DFT results

O<sub>4</sub>SiZr (space group P2/c, #13), under 3 GPa pressure
functional: DFT-PBE
cell length a: 5.304 Å
cell parameter along the b axis: 5.375 Å
unit-cell parameter c: 5.350 Å
density: 4.490 g/cm³
average distance from each atom to its closest neighbor: 1.820 Å
minimum distance from O to its nearest neighbors: 1.772 Å
observed: O4SiZr (phase not stated) at ambient pressure: density 4.7 g/cm³

Sb<sub>2</sub>Se<sub>2</sub>SnTe<sub>2</sub> (space group R-3m, #166)
functional: DFT (r2SCAN)
cell length a: 4.257 Å
unit-cell parameter c: 38.29 Å
density: 6.428 g/cm³
average distance from each atom to its closest neighbor: 2.970 Å
minimum distance from Sb to its nearest neighbors: 2.996 Å
maximum first-shell bond length around antimony: 3.203 Å

gadolinium rhodium aluminum germanide GdRh<sub>4</sub>Al<sub>2</sub>Ge<sub>4</sub> (space group I-42m, #121)
functional: PBE+U
cell length a: 6.609 Å
unit-cell parameter c: 8.992 Å

Mo<sub>2</sub>S<sub>7</sub>SeTa<sub>2</sub> (space group P3m1, #156), under biaxial strain of +0.75% in the (0001) plane
functional: PBE+D3(BJ)
cell length a: 3.267 Å
unit-cell parameter c: 24.14 Å
density: 6.378 g/cm³
average distance from each atom to its closest neighbor: 2.449 Å
minimum distance from Se to its nearest neighbors: 2.534 Å
maximum first-shell bond length around selenium: 2.534 Å

CdMnS2 (space group R3m)
functional: DFT-PBE
remark: not the ground state
cell length a: 4.092 Å
unit-cell parameter c: 19.91 Å
density: 3.995 g/cm³
average distance from each atom to its closest neighbor: 2.455 Å

C<sub>2</sub>SiZr (space group P3m1, #156)
functional: DFT-PBEsol
cell length a: 3.306 Å
unit-cell parameter c: 16.64 Å
density: 4.534 g/cm³
average distance from each atom to its closest neighbor: 1.989 Å

lithium iron niobium oxide LiFeNbO<sub>4</sub> (space group Imma, #74), treated as non-magnetic
functional: DFT-PBE
cell length a: 6.053 Å
cell parameter along the b axis: 6.158 Å
unit-cell parameter c: 7.798 Å
density: 5.020 g/cm³
average distance from each atom to its closest neighbor: 1.965 Å

ordered Zr<sub>0.5</sub>Ti<sub>0.5</sub>Si (space group Pmmm, #47)
functional: DFT (r2SCAN)
cell length a: 3.788 Å
cell parameter along the b axis: 3.878 Å
unit-cell parameter c: 4.420 Å
density: 4.994 g/cm³
average distance from each atom to its closest neighbor: 2.711 Å
minimum distance from Ti to its nearest neighbors: 2.711 Å

Ruddlesden–Popper O<sub>7</sub>Ru<sub>2</sub>Sr<sub>3</sub> (space group I4/mmm, #139), -1.5% uniaxial deformation along [110]
functional: DFT-PBEsol
cell length a: 3.852 Å
unit-cell parameter c: 20.67 Å
density: 6.248 g/cm³
average distance from each atom to its closest neighbor: 2.101 Å
minimum distance from O to its nearest neighbors: 1.926 Å
maximum first-shell bond length around oxygen: 2.040 Å
observed: unstrained O7Ru2Sr3 (body-centred tetragonal, n=2 Ruddlesden-Popper, I4/mmm): a = 3.89, c = 20.732 Å (single crystal)

ζ′-Ag<sub>2</sub>Ga
functional: DFT-PBE
cell length a: 7.805 Å
unit-cell parameter c: 2.948 Å
density: 9.142 g/cm³
average distance from each atom to its closest neighbor: 2.762 Å
minimum distance from Ga to its nearest neighbors: 2.719 Å
maximum first-shell bond length around gallium: 2.948 Å

niobium aluminum carbide Nb<sub>5</sub>Al<sub>2</sub>C<sub>3</sub> (space group R-3m, #166), under biaxial strain of +2.25% in the (0001) plane
functional: DFT-PBEsol
cell length a: 3.163 Å
unit-cell parameter c: 48.48 Å
density: 6.578 g/cm³
average distance from each atom to its closest neighbor: 2.320 Å
minimum distance from C to its nearest neighbors: 2.174 Å
maximum first-shell bond length around carbon: 2.244 Å

SrAl2HfO6 (space group R32)
functional: DFT-PBEsol
cell length a: 5.257 Å
unit-cell parameter c: 12.73 Å
density: 6.803 g/cm³
average distance from each atom to its closest neighbor: 1.954 Å